Within PET-OMat-S (machine-learned potential), tetragonal ScTiNi₄Al₂ in P4/mmm is found to have a polycrystalline shear modulus in the Voigt-Reuss-Hill approximation of 56.77 GPa, a Hill-averaged Young's modulus of 150.9 GPa, an elastic constant C11 of 241.7 GPa, an elastic constant C12 of 78.73 GPa, an elastic constant C13 of 122.5 GPa and an elastic constant C33 of 191.6 GPa.
Within DFT-LDA, monoclinic Na₃LiCl₂I₂ in C2 (remark: doubtful: it includes the strain energy of another functional's geometry) is found to have a formation energy per atom of -1.66 eV per atom.
Within WC, orthorhombic Ca₄SeSF₄ in Cmmm is found to have a maximum zone-centre phonon frequency ω_max of the modelled cell of 408.5 cm-1.
Within PET-OMat-S+D3(BJ) (machine-learned potential), KLi2As in R3m is found to have a bulk modulus of 21 GPa.
tetragonal HfAs in P4/nmm was studied in DFT-LDA, where its density of states within about 0.2 eV of the Fermi energy equals 0.441 states/eV per atom and its mean carrier speed at the Fermi energy equals 6.312 10⁵ m/s.
Within HISS, inverse perovskite Sc₃InN (-3% uniaxial strain along [111]) is found to have a calculated bandgap of 0.00 eV.
tetragonal InGe₂Sb in I-42d was studied in SCAN+rVV10, where its calculated bandgap equals 0.00 eV.
Pt3Au2 in P-3m1 (+3% biaxial strain in the (11-20) plane) was studied in DFT (PBEsol), where its density of states within about 0.2 eV of the Fermi energy equals 0.952 states/eV per atom, its elastic strain energy equals 28.03 meV/atom and its mean in-plane normal stress in the tension-positive convention equals 9.473 GPa.
Within PET-OMAD-S (machine-learned potential), CdAl4As4Te in R3m is found to have a minimum optical phonon frequency ω_min at the Γ point (imaginary modes negative) of 27.36 cm-1.
rhombohedral Mg₂CdHg₄S₇ in R3m (+0.5% biaxial strain in the (0001) plane) was studied in r2SCAN meta-GGA, where its elastic strain energy equals 0.385 meV/atom and its mean in-plane normal stress in the tension-positive convention equals 0.488 GPa.
orthorhombic KNa₂H₃ in Immm was studied in r2SCAN+D3(BJ), where its V/N equals 16.7 A^3/atom.
trigonal Hf₂MoC₃ in P-3m1 was studied in PBEsol+DMFT, where its largest screened d-shell local moment in the paramagnetic phase equals 0.054 Bohr magnetons, its instantaneous d-shell moment (maximum over sites) equals 1.740 Bohr magnetons and its quasi-particle mass in units of the bare band mass equals 1.065.
monoclinic Ag₂Ga₂SeTe₃ in C2 was studied in DFT (PBEsol), where its calculated bandgap equals 0.24 eV.
Within HSE06 hybrid DFT, Ag2Ga2S3Te in C2 (+1.5% biaxial strain in the (010) plane, other dimensions held) is found to have a calculated smallest direct gap of 1.827 eV, an elastic strain energy of 3.901 meV/atom and a mean in-plane normal stress in the tension-positive convention of 1.696 GPa.
tetragonal Ru₄NiAl₅ in P4/mmm was studied in r2SCAN+rVV10, where its formation energy per atom equals -0.71 eV per atom.
orthorhombic Cs₂PtCl₂Br₂ in Pmm2 (-2% biaxial strain in the (001) plane) was studied in vdW-DF3-opt2, where its elastic strain energy equals 2.852 meV/atom and its mean in-plane normal stress in the tension-positive convention equals -0.568 GPa.
Within SevenNet-l3i5 (machine-learned potential), orthorhombic Zr₂Fe₂Al in Immm (-1.5% uniaxial strain along [100]) is found to have an elastic strain energy of 1.150 meV/atom and a longitudinal stress in uniaxial tension (+) or compression (−) of -1.480 GPa.
tetragonal Y₈Si₅C in I-4 (+2.4% biaxial strain in the (001) plane) was studied in r2SCAN meta-GGA, where its density of states within about 0.4 eV of the Fermi energy equals 0.346 states/eV per atom, its elastic strain energy equals 13.99 meV/atom and its mean in-plane normal stress in the tension-positive convention equals 3.765 GPa.
trigonal GeSi₅C₅Sn in P3m1 (+0.8% biaxial strain in the (0001) plane) was studied in PET-MAD-S 1.6 (machine-learned potential), where its minimum optical phonon frequency ω_min at the Γ point (imaginary modes negative) equals 80.96 cm-1.
tetragonal MgCd in P4/mmm (on the lattice of PdCd) was studied in HSE06 hybrid DFT, where its density of states within about 0.2 eV of the Fermi energy equals 0.250 states/eV per atom.
RuRh4Ti5 in P4/mmm was studied in SevenNet-0 (machine-learned potential) (remark: doubtful: it relaxed to a cell whose proportions differ from the given one's by over 8%; without LO-TO splitting), where its top zone-centre optical mode equals 219 cm-1.
Within r2SCAN meta-GGA, InSnSb in P3m1 (-1.5% uniaxial strain along [0001]) is found to have a calculated bandgap of 0.00 eV.
Within r2SCAN meta-GGA, rhombohedral Y₂InN in R-3m is found to have a 300 K lattice-scattering resistivity in the basal plane of 30.64 μΩ cm, a phonon-limited resistivity along the c axis at room temperature of 72.48 μΩ cm, an electron-phonon coupling constant λ of 0.508 and a mean free path le of conduction electrons at room temperature of 4.320 nm.
Within HSE06 hybrid DFT, rhombohedral Cd₄ZnSTe₄ in R3m (-1.5% biaxial strain in the (11-20) plane) is found to have a calculated smallest direct gap of 1.174 eV, an elastic strain energy of 3.400 meV/atom and a mean in-plane normal stress in the tension-positive convention of -1.137 GPa.
tetragonal NbCd₂Ag in P4/mmm was studied in PET-OMAD-S (machine-learned potential), where its minimum optical phonon frequency ω_min at the Γ point (imaginary modes negative) equals 85.20 cm-1.
Y2CuAl in Fm-3m was studied in DFT-LDA, where its calculated bandgap equals 0.00 eV.
Li4TiSnN4 in C2/m was studied in r2SCAN+D3(BJ)-ATM, where its harmonic mean of the directional hole effective masses equals 0.590 m0 and its maximum zone-centre phonon frequency ω_max of the modelled cell equals 655.1 cm-1.
Sc5SbAs4 in Immm was studied in vdW-DF3-opt1, where its density of states within about 0.2 eV of the Fermi energy equals 0.159 states/eV per atom.
hexagonal LiMgBi in P6₃mc was studied in DFT-LDA, where its calculated smallest direct gap equals 0.289 eV. When LiMgBi (antifluorite type, F-43m) is measured, the band gap is 0.4 eV.
Within HSE06 hybrid DFT, monoclinic Zn₂GaAl in C2/m (at 8 GPa) is found to have a minimum optical phonon frequency ω_min at the Γ point (imaginary modes negative) of 86.44 cm-1.
Within PET-OMat-S (machine-learned potential), cubic Rb₃GaH₆ in Fm-3m is found to have a minimum optical phonon frequency ω_min at the Γ point (imaginary modes negative) of 61.42 cm-1.
Within DFT (PBEsol), cubic VCo in Pm-3m (remark: without LO-TO splitting) is found to have a top zone-centre optical mode of 204 cm-1.